Simulation summary

Q: What does DFT (r2SCAN) give for the (001) face of Ru$_{15}$Sr$_{16}$O$_{48}$ in P$\bar{1}$?
A: The surface energy γ is 1.16 J/m2.

Q: What does DFT (r2SCAN) give for the (041) face of Pt$_{2}$Pd$_{3}$La in Cmmm?
A: The surface energy γ is 1.51 J/m2.

Q: What does HSE06+D3 give for Sr2Bi2Se5 in P-3m1?
A: The calculated smallest direct band-gap energy E$_{g}$,dir is 1.13 eV, the calculated band gap with SOC is 0.43 eV, the ρ is 6.47 g/cm3 and the energy above the lowest-energy combination of other phases is 42 meV atom⁻¹.

Q: What does DFT (r2SCAN) give for the (015) face of Fe$_{4}$Tc in Fmmm?
A: The surface energy γ is 2.57 J/m2.

Q: What does hybrid DFT (HSE06) give for MgCdSeS in P3m1?
A: The formation energy per atom is -1.13 eV atom⁻¹.

Task: estimate the DFT (r2SCAN) result for NiSn2 in Pnnm.
Answer: ρ 7.83 g/cm3, energy above the lowest-energy combination of other phases 72 meV atom⁻¹, cohesive energy of the solid 3.79 eV atom⁻¹ and density of states at the Fermi level 0.39 per eV per atom

Q: What does the study of a defect (r2SCAN, against HSE06's band edges) give for the point defect $\mathrm{Zn_{i}}$ in Ta$_{3}$Bi$_{7}$O$_{18}$ in P1?
A: The defect formation energy at mid-gap under the most favorable growth conditions is 0.94 eV and the midgap interstitial formation energy E$_{form}$ relative to the elemental phase is -0.17 eV.

Q: What does DFT (r2SCAN) give for the (310) face of filled skutterudite Ru$_{4}$CaAs$_{12}$?
A: The surface energy γ is 1.09 J/m2.

Q: What does r2SCAN+rVV10 give for CdHg$_{2}$ in I4/mmm?
A: The formation energy per atom is -0.01 eV atom⁻¹.

Q: What does DFT (r2SCAN) give for Ga$_{4}$Zn$_{4}$La$_{3}$ in Immm?
A: The E$_{ad}$ of O using r²SCAN is -2.427 eV.

Task: estimate the DFT (r2SCAN) result for the (210) face of HgLu$_{3}$N in Pm$\bar{3}$m.
Answer: surface energy γ 1.67 J/m2

Q: What does DFT (r2SCAN) give for Ir$_{4}$Ge$_{5}$ in P$\bar{4}$c2?
A: The magnetic moment per atom is 0.00 Bohr magnetons per atom.

Task: estimate the r2SCAN+U+rVV10 result for Ni7MoO16 in P-1.
Answer: formation energy per atom -0.80 eV atom⁻¹

Task: estimate the DFT (r2SCAN) result for the (311) face of C15 Ni$_{2}$Gd.
Answer: work function φ 3.37 eV

Task: estimate the the study of adsorption in HSE06 (starting from r2SCAN's structures) result for the (210) face of OsZrAs in Pnma.
Answer: E$_{ad}$ of H using HSE06 -0.948 eV

Task: estimate the r2SCAN+rVV10 result for Cu$_{6}$La$_{6}$O$_{17}$ in C2/m.
Answer: average volume per atom 14.0 Å^3/atom

Task: estimate the DFT (PBEsol) result for TbPd5Ge in P4/mmm, #123.
Answer: ρ 11.05 g/cm3, energy above the lowest-energy combination of other phases -7 meV atom⁻¹ and density of states at the Fermi level 0.14 per eV per atom

Task: estimate the hybrid DFT (HSE06) result for HgMoN2 in P63/mmc, #194.
Answer: calculated energy gap 0.00 eV

Task: estimate the DFT-LDA result for TaZrC$_{2}$ in R$\bar{3}$m.
Answer: magnetic moment per atom 0.00 Bohr magnetons per atom

Task: estimate the RPBE result for the (0001) face of Fe$_{9}$ZrHf$_{2}$ in R$\bar{3}$m.
Answer: O adsorption energy (RPBE) -1.55 eV, C adsorption energy (RPBE) 1.38 eV and RPBE adsorption energy of C relative to that of O 2.931 eV

Q: What does DFT (r2SCAN) give for the (310) face of Ir$_{2}$W in Cmcm?
A: The surface energy γ is 3.21 J/m2.

Q: What does r2SCAN+rVV10 give for Bi$_{3}$Sr$_{5}$O in I4/mcm?
A: The crystal elongation from the Wulff construction is 1.1, the equilibrium crystal shape (ECS) flatness is 1, the area-averaged γ of the equilibrium crystal shape (ECS) is 0.664 J/m2, the formation energy of a 5 nm nanoparticle is -1.390 eV atom⁻¹ and the Wadell sphericity of the Wulff polyhedron is 0.94.

Q: What does DFT (PBEsol) give for an isolated Cl solute atom in NbTi$_{2}$C$_{3}$ in Pnma?
A: The ΔH$_{sol}$(Cl on C site) is -0.12 eV, the enthalpy of solution of Cl substituting for C at the solubility limit is 2.03 eV and the volume change per Cl atom substituting for C is 9.9 Å³.

Task: estimate the r2SCAN+rVV10 result for Hg2NpO4 in P-1.
Answer: E$_{exf}$ 37.8 meV Å⁻²

Q: What does r2SCANh give for In$_{31}$SiN$_{32}$ in Pm$\bar{3}$m?
A: The magnetic moment per atom is 0.00 Bohr magnetons per atom.

Q: What does the study of doping limits (r2SCAN+rVV10, against HSE06's band edges) give for cubic barium fluoride?
A: The depth of the n-type pinning level below the bottom of the conduction band is 0.61 eV and the p-type Fermi-level pinning energy above the valence-band maximum is 0.16 eV.

Task: estimate the hybrid DFT (HSE06) result for Ca$_{4}$SrO$_{5}$ in C2/m.
Answer: calculated smallest direct band-gap energy E$_{g}$,dir 5.47 eV

Task: estimate the r2SCAN+rVV10 result for the (101) face of V$_{2}$Sc$_{2}$C$_{3}$ in C2/m.
Answer: surface energy γ 2.25 J/m2

Q: What does DFT (r2SCAN) give for Ag$_{3}$MgCa$_{2}$ in P6$_{3}$/mmc?
A: The magnetic moment per atom is 0.00 Bohr magnetons per atom.

Q: What does DFT (r2SCAN) give for BaAl(BO3)F2 in P-62c?
A: The ρ is 4.47 g/cm3, the energy above the lowest-energy combination of other phases is -21 meV atom⁻¹ and the cohesive energy of the solid is 6.21 eV atom⁻¹.

Task: estimate the DFT (r2SCAN) result for the (001) face of NiMg$_{6}$ in P$\bar{1}$ (no spin).
Answer: work function φ 3.66 eV

Q: What does DFT (r2SCAN) give for Na2O2·8H2O in C2/c?
A: The formation energy per atom is -1.09 eV atom⁻¹.